According to PBE0-D3(BJ)/SMD//B3LYP-D4, the aqueous-phase oxidation of SiH(SiH<sub>3</sub>)<sub>2</sub>-SiH<sub>3</sub> (a model cluster for silicon) by HO<sub>2</sub>⁻ at the Si-Si bond (3 additional explicit water molecules, 1 M etchant, stepwise oxidation) (remark: this method missed its lab check) has a Gibbs energy of the reactant complex relative to the separated reactants (25 °C) of 28.9 kJ/mol, a Gibbs energy of the first transition state relative to the separated reactants (Si-O forms, 25 °C) of 34.5 kJ/mol, a Gibbs energy of the intermediate relative to the separated reactants (with the bond whole, 25 °C) of 17.5 kJ/mol, a Gibbs energy of the second transition state relative to the separated reactants (Si-O forms, Si-Si breaks, O-O breaks and H transfer, 25 °C) of 37.0 kJ/mol and a Gibbs energy of the product complex relative to the separated reactants (25 °C) of -459.0 kJ/mol.

According to PBE0-D3(BJ)//ωB97X-D3(BJ), the gas-phase dissociative ionization e⁻ + AlCpCl2 → AlCpCl⁺ + Cl + 2 e⁻ (remark: not checked against measurements) has a thermochemical threshold energy at 0 K of 10.66 eV.

According to PBEsol ΔSCF on r2SCAN+rVV10 geometries, a Xe atom (no bond to the surface) of reacted XeF2 (split into Xe (with no bond to the surface), HF (with H from the slab, with no bond to the surface) and F (on Si)) on H-terminated 4H-SiC(0001) (one H per surface Si) (θ = 1.02 nm⁻²) (remark: not checked against measurements; other products may be lower) has a core-level Xe 3d5/2 binding-energy shift (relative to Xe bonded to 2 F in gaseous XeF2) of -4.36 eV.

At the harmonic transition-state theory on optB88-vdW//rev-vdW-DF2 level, the loss of one H atom from adsorbed N(CH<sub>3</sub>)<sub>3</sub> to the Pt(111) surface, leaving CH<sub>3</sub>N(CH<sub>2</sub>)CH<sub>3</sub>* and H* (remark: the same calculation in rev-vdW-DF2 missed its lab check on barriers) shows a log10 of the forward rate constant in s⁻¹ (200 °C) of 8.1, a log10 of the forward rate constant in s⁻¹ (300 °C) of 9.3, a log10 of the forward rate constant in s⁻¹ (400 °C) of 10.2, a log10 of the backward rate constant in s⁻¹ (300 °C, per site at unit coverages) of 8.2 and a log10 of the reaction probability per collision from the gas (300 °C) of 0.0.

According to optB88-vdW//rev-vdW-DF2, Ti(NH<sub>2</sub>)Cl<sub>4</sub>* + H* → Ti(NH<sub>2</sub>)Cl<sub>3</sub>* + HCl* on TiN(100) (N/Ti termination) (remark: the same calculation in rev-vdW-DF2 missed its lab check; only an estimate, as no saddle converged; a reactant or product has no intact minimum) has an activation barrier from the separately adsorbed reactants of 1.69 eV.

At the rev-vdW-DF2 level, splitting of AlH(CH<sub>3</sub>)<sub>2</sub>* into AlH(CH<sub>3</sub>)* + CH<sub>3</sub>* on the mixed aluminum/scandium-terminated Al<sub>3</sub>Sc(111) surface (remark: this method puts whole depositions too far uphill) shows a reaction energy (each species adsorbed separately) of -0.20 eV.

At the transition-state theory on rev-vdW-DF2//r2SCAN+rVV10 level, the reaction MoO2(acac)2 → C10H13MoO6* + H* (by C-H scission; MoO2(acac)2 = bis(acetylacetonato)dioxomolybdenum) at a full inhibitor layer of aniline (bound by aniline → C6H6N* + ½ H2; 2.6 per nm²) on clean molybdenum (110) surface (supercell area 1.54 nm², p<sub>gas</sub> = 10 Pa) (remark: not checked against measurements; with estimated vibrations) shows a log10 of the rate constant of the reaction from the adsorbed state in s⁻¹ (250 °C) of -3.2.

According to r²SCAN, a Zn atom (bonded to 4 O; 1.87 Å from the defect) at an O vacancy (charge 0; the missing O was bonded to 1 Ga and 2 Zn; nearest metals Ga at 1.4 Å, Zn at 1.8 Å, Zn at 1.9 Å, Ga at 2.9 Å and Ga at 3.0 Å) in amorphous InGaZnO4 (cooled at 3 K/ps) (remark: such values missed their lab check; a learned potential made the glass) has a quadrupole coupling C_Q of ⁶⁷Zn of -12.2 MHz and a field-gradient asymmetry η of 0.51.